Calculations on the Ti(0001) slab with a single Nb-for-Ti substitution at 4.5 Å depth with rev-vdW-DF2 (remark: magnetic, but relaxed without spin) yield a Nb height above the topmost atoms of the clean surface of -4.49 angstrom, an off-site relaxation distance of niobium of 0.04 angstrom, a shortest d(Nb–Ti) of 2.89 angstrom, an atoms-in-molecules (AIM) charge of niobium of -1.45 e and a maximum host-atom displacement of 0.06 angstrom. Calculations on Nb in place of one Rh atom 1.2 Å below the Rh(110) surface with rev-vdW-DF2 yield a Nb height above the topmost atoms of the clean surface of -1.10 angstrom, an off-site relaxation distance of niobium of 0.10 angstrom, a shortest d(Nb–Rh) of 2.60 angstrom, an atoms-in-molecules (AIM) charge of niobium of 1.38 e and a maximum host-atom displacement of 0.05 angstrom. With rev-vdW-DF2, we obtain for Al/Ni-terminated NiAl(110) with one Ni atom 0.2 Å below the surface replaced by Nb a Nb height above the topmost atoms of the clean surface of 0.23 angstrom, an off-site relaxation distance of niobium of 0.43 angstrom, a shortest d(Nb–Al) of 2.63 angstrom, a shortest d(Nb–Ni) of 2.90 angstrom, an atoms-in-molecules (AIM) charge of niobium of -0.41 e and a maximum host-atom displacement of 0.16 angstrom. Calculations on one niobium atom incorporated in MnP-type RhSi at the rhodium lattice site 0.8 Å below the (011) surface terminated by silicon (lattice constants ordered b < a < c) with rev-vdW-DF2 yield a Nb height above the topmost atoms of the clean surface of -0.50 angstrom, an off-site relaxation distance of niobium of 0.32 angstrom, a shortest d(Nb–Si) of 2.50 angstrom, a shortest d(Nb–Rh) of 2.69 angstrom, an atoms-in-molecules (AIM) charge of niobium of 0.99 e and a maximum host-atom displacement of 0.30 angstrom. Calculations on the NiSi(010) slab with one Nb atom substituted at the Ni site 5.0 Å below its Ni/Si-terminated surface (lattice constants ordered b < a < c) with rev-vdW-DF2 yield a Nb height above the topmost atoms of the clean surface of -4.87 angstrom, an off-site relaxation distance of niobium of 0.28 angstrom, a shortest d(Nb–Si) of 2.44 angstrom, a shortest d(Nb–Ni) of 2.65 angstrom, an atoms-in-molecules (AIM) charge of niobium of 0.74 e and a maximum host-atom displacement of 0.34 angstrom. Calculations on the Ru(0001) slab with a single Nb-for-Ru substitution at 4.2 Å depth with rev-vdW-DF2 yield a Nb height above the topmost atoms of the clean surface of -4.18 angstrom, an off-site relaxation distance of niobium of 0.02 angstrom, a shortest d(Nb–Ru) of 2.68 angstrom, an atoms-in-molecules (AIM) charge of niobium of 1.18 e and a maximum host-atom displacement of 0.06 angstrom.